{"formula": "Cu(111) (clean surface)", "case": "(2,4-dimethylpentadienyl)(ethylcyclopentadienyl)ruthenium adsorbed, surface cell area 0.88 nm², p = 10 Pa", "xc": "transition-state theory on optB88-vdW//r²SCAN+rVV10", "remark": "not checked against measurements; crowded by its periodic images", "log10 of the equilibrium fractional coverage by the intact molecule, ignoring reactions (250 °C)": -2.6}
{"formula": "HfO₂/SiO₂/strained-Si₀.₇₅Ge₀.₂₅(001) stack (Si in-plane lattice parameter)", "case": "interstitial H (charge +1; 6.6 Å into the Si0.75Ge0.25 from the Si0.75Ge0.25/SiO2 interface at the channel's lower face; nearest its centre are H at 0.0 Å, Si at 1.6 Å and Si at 1.6 Å) in a stack", "xc": "PBEsol on HSE06 geometries", "remark": "atoms' shifts narrowly missed their lab check; one small model of the interface; the alloy is an ordered stand-in", "initial-state Si 2p binding-energy shift caused by the defect (mean over 2 atoms 1.6 Å from the defect's centre) [eV]": 0.86, "initial-state Si 2p binding-energy shift caused by the defect (one atom 2.9 Å from the defect's centre) [eV]": 0.29, "initial-state Ge 2p binding-energy shift caused by the defect (one atom 3.0 Å from the defect's centre) [eV]": 0.31, "initial-state Si 2p binding-energy shift caused by the defect (mean over 2 atoms 3.1 Å from the defect's centre) [eV]": 0.29, "initial-state Si 2p binding-energy shift caused by the defect (one atom 3.2 Å from the defect's centre) [eV]": 0.33, "initial-state Si 2p binding-energy shift caused by the defect (one atom 3.3 Å from the defect's centre) [eV]": 0.30}
{"formula": "(101)-oriented α-cristobalite SiO₂ with 4.9 single surface silanol groups per square nanometer", "case": "etch step (*O)3ZrF + HF(g) → (*O)2ZrF2···*OH (HF adding across the Zr-O back bond; Zr in place of the reacting Si atom), simulation box with 1.63 nm² in-plane area", "xc": "rev-vdW-DF2//r²SCAN+rVV10", "remark": "not checked against measurements; a lower adsorbed state, with the proton already passed, may exist", "adsorption energy before reaction (negative if bound) [eV]": -0.81}
{"formula": "Σ77 (8-23)[11-2] symmetric tilt grain boundary in fcc Al", "xc": "r2SCAN", "shortest Al-Al distance [Å]": 2.50}
{"formula": "interstitial C near the interface of SiO2 on 4H-SiC(1-100)", "case": "0.1 Å into the amorphous SiO2 from interface 1, bonded to 1 C + 1 O + 1 Si at charge +2, bonded to 1 C + 3 Si at charge -2", "xc": "HSE06", "remark": "one site in one model", "net spin moment (charge state +1) [μB]": 1, "length of the C atom's shortest bond, to C (charge state +1) [Å]": 1.308, "intrinsic atomic orbital (IAO) charge of the C atom (charge state +1) [e]": -0.41, "largest Hirshfeld spin of one atom, on C (charge state +1) [μB]": 0.44}
{"formula": "[CeCl(H₂O)₇]³⁺(aq)", "case": "singlet, square-antiprismatic coordination", "xc": "ωB97M-V/SMD//B3LYP-D4 with 12 explicit outer waters", "total intrinsic atomic orbital charge on the outer waters [e]": 0.94}
{"formula": "an isolated pair of neutral Cr and Xe atoms", "case": "lowest electronic state found, spin-unrestricted", "xc": "scalar-relativistic ωB97M-V", "remark": "unlike r2SCAN's", "net number of unpaired spins (2 Å apart)": 4, "net number of unpaired spins (2.2 Å apart)": 4}
{"formula": "SiO₂/Si(001) stack (structure 2)", "case": "Si atom (bonded to 3 O at 1.61 to 1.63 Å; 0.0 Å from the defect's centre; 2.6 Å into the amorphous SiO2 from the interface) at a Si dangling bond (backed by three O) (charge 0; spin moment 1 μB; 2.6 Å into the amorphous SiO2 from the interface) in a stack", "xc": "HSE06", "remark": "one small model of the interface", "intrinsic-atomic-orbital (IAO) charge of Si (ground state) [e]": 1.39}
{"formula": "Mo(HN(CH3)2)(N(CH3)2)3(NH) adsorbed on Mo/N-terminated β-Mo2N(001)", "xc": "rev-vdW-DF2", "shortest bond from adsorbate Mo to surface Mo [Å]": 2.84, "shortest bond from adsorbate N to surface Mo [Å]": 1.99, "longest Mo-N bond length within the adsorbate [Å]": 2.40, "longest C-N bond length within the adsorbate [Å]": 1.48}
{"formula": "GeAsSe", "sg": "Pnna", "case": "H on Se's site", "xc": "r²SCAN+rVV10 with HSE06 band edges", "remark": "this method missed its lab check on levels", "zero phonon line (hole capture at charge -1) [eV]": 1.26, "relaxation energy (hole capture at charge -1) [eV]": 0.25, "mean phonon energy (hole capture at charge -1) [meV]": 37, "classical barrier to nonradiative capture (hole capture at charge -1) [eV]": 1.03, "emission width at 300 K (hole capture at charge -1) [eV]": 0.29}
{"formula": "β-Si3N4(0001) with 6.0 NH2 and 6.0 NH per nm²", "case": "gain peak (mostly the rock of CH3 bonded to N) in the infrared difference spectrum (after less before, reacting groups only, field normal to the surface, 20 cm-1 line width) of the step N-H* + SiMe2(NMe2)2 → N-SiMe2(NMe2)* + HNMe2, 1.5 nm² cell", "xc": "r²SCAN+rVV10", "remark": "such values missed their lab check in r2SCAN+rVV10; the product may have lower forms", "harmonic wavenumber [cm-1]": 1293}
{"formula": "amorphous Ga2O3", "case": "Ga atom (bonded to 5 O; 3.98 Å from the defect) at interstitial H (charge -1; as a hydroxyl; nearest metals Ga at 2.4 Å, Ga at 2.7 Å, Ga at 3.6 Å, Ga at 3.7 Å and Ga at 3.7 Å)", "xc": "r2SCAN", "remark": "not checked against measurements; a learned potential made the glass; metals trap two of the electrons, and in HSE06 such forms are almost never as stable as charge +1; without the cell's charged background, about 0.2 eV higher per unit of positive charge; with the core hole its sign may differ", "initial-state Ga 1s binding-energy shift (relative to its element's mean in the defect-free film) [eV]": -0.46, "initial-state Ga 1s binding-energy shift (relative to the same atom without the defect) [eV]": 0.01}